First-principles data

Li2CdB2 (No. 187); anisotropic Eliashberg theory in r2SCAN; r2SCAN superconducting critical temperature from the anisotropic Eliashberg equations: 34.4 K
Li3MgPb4 (No. 229); anisotropic Eliashberg theory in r2SCAN; r2SCAN superconducting critical temperature from the anisotropic Eliashberg equations: 3.3 K
PtPb (P63/mmc); anisotropic Eliashberg theory in r2SCAN; r2SCAN superconducting critical temperature from the anisotropic Eliashberg equations: 2.9 K
Hf3Rh3Ge2Si (No. 189); anisotropic Eliashberg theory in r2SCAN; r2SCAN superconducting critical temperature from the anisotropic Eliashberg equations: 6.4 K
LiBe2P2 (P-3m1); anisotropic Eliashberg theory in r2SCAN; r2SCAN superconducting critical temperature from the anisotropic Eliashberg equations: 5.2 K
C11b Zr2Pd; anisotropic Eliashberg theory in r2SCAN; r2SCAN superconducting critical temperature from the anisotropic Eliashberg equations: 0.5 K
L11 PtCu; anisotropic Eliashberg theory in r2SCAN; r2SCAN superconducting critical temperature from the anisotropic Eliashberg equations: 0.0 K
ScRuSb (F-43m); anisotropic Eliashberg theory in r2SCAN; r2SCAN superconducting critical temperature from the anisotropic Eliashberg equations: 13.5 K
Y5GaAl2Si7 (No. 187); anisotropic Eliashberg theory in r2SCAN; r2SCAN superconducting critical temperature from the anisotropic Eliashberg equations: 5.4 K
Li3Pd2H (P-3m1); anisotropic Eliashberg theory in r2SCAN; r2SCAN superconducting critical temperature from the anisotropic Eliashberg equations: 0.0 K
SrAgAu4 (No. 216); anisotropic Eliashberg theory in r2SCAN; r2SCAN superconducting critical temperature from the anisotropic Eliashberg equations: 0.1 K
Y2GeSi2 (No. 71); anisotropic Eliashberg theory in r2SCAN; r2SCAN superconducting critical temperature from the anisotropic Eliashberg equations: 0.1 K